When Ce2SiBr2 in R-3m is calculated with r²SCAN+rVV10, the mean Ce Bader volume is 22.8 Å3, the mean Si Bader volume is 35.2 Å3 and the mean Br Bader volume is 39.6 Å3.

We ran r²SCAN+rVV10 on SrH2Cl2 in C2/m and found that its mean Sr Bader volume is 19.4 Å3, its mean H Bader volume is 9.6 Å3 and its mean Cl Bader volume is 36.3 Å3.

We ran r2SCAN on VFe3Co in P2_1/m and found that its mean V Bader volume is 10.2 Å3, its mean Fe Bader volume is 12.3 Å3 and its mean Co Bader volume is 12.4 Å3.

When Sc4Ni2PdZn in R-3m is calculated with r2SCAN, the mean Sc Bader volume is 11.2 Å3, the mean Ni Bader volume is 21.8 Å3, the mean Pd Bader volume is 25.3 Å3 and the mean Zn Bader volume is 21.5 Å3.

We ran r2SCAN on cubic perovskite BaRuO3 in Pm-3m and found that its mean Ba Bader volume is 20.4 Å3, its mean Ru Bader volume is 10.5 Å3 and its mean O Bader volume is 11.3 Å3.

When ScMo5 in Cmmm is calculated with r2SCAN, the mean Sc Bader volume is 9.9 Å3 and the mean Mo Bader volume is 17.5 Å3.

We ran r2SCAN on La2WN3 in Immm and found that its mean La Bader volume is 19.2 Å3, its mean W Bader volume is 15.7 Å3 and its mean N Bader volume is 13.8 Å3.

When HfNiRhAu in Pmmm is calculated with r2SCAN, the mean Hf Bader volume is 12.1 Å3, the mean Ni Bader volume is 12.5 Å3, the mean Rh Bader volume is 16.8 Å3 and the mean Au Bader volume is 18.9 Å3.

When Ca3InAs2N in Immm is calculated with r2SCAN, the mean Ca Bader volume is 13.9 Å3, the mean In Bader volume is 17.8 Å3, the mean As Bader volume is 40.0 Å3 and the mean N Bader volume is 14.8 Å3.

When BiInO3 (bismuth indate) in Pnma is calculated with r2SCAN, the mean Bi Bader volume is 17.5 Å3, the mean In Bader volume is 11.5 Å3 and the mean O Bader volume is 13.2 Å3.

We ran r2SCAN on Ba3Ga2GeSi in Imm2 and found that its mean Ba Bader volume is 30.9 Å3, its mean Ga Bader volume is 25.1 Å3, its mean Ge Bader volume is 37.0 Å3 and its mean Si Bader volume is 36.5 Å3.

When La2Cr2C2N in C2/m is calculated with r2SCAN, the mean La Bader volume is 20.2 Å3, the mean Cr Bader volume is 9.8 Å3, the mean C Bader volume is 14.8 Å3 and the mean N Bader volume is 11.7 Å3.

We ran r²SCAN+U on InCrAsO6 in P4_2nm and found that its mean In Bader volume is 10.8 Å3, its mean Cr Bader volume is 7.1 Å3, its mean As Bader volume is 6.0 Å3 and its mean O Bader volume is 11.6 Å3.

We ran r2SCAN on SrAg(CO3)2 in C2/c and found that its mean Ag Bader volume is 18.6 Å3, its mean Sr Bader volume is 17.0 Å3, its mean C Bader volume is 3.3 Å3 and its mean O Bader volume is 15.5 Å3.

When Zr3NbRu2 in P4/mmm is calculated with r2SCAN, the mean Zr Bader volume is 14.3 Å3, the mean Nb Bader volume is 22.7 Å3 and the mean Ru Bader volume is 22.1 Å3.

When Ba3Pd4Al4 in Immm is calculated with r2SCAN, the mean Ba Bader volume is 24.4 Å3, the mean Pd Bader volume is 29.1 Å3 and the mean Al Bader volume is 15.1 Å3.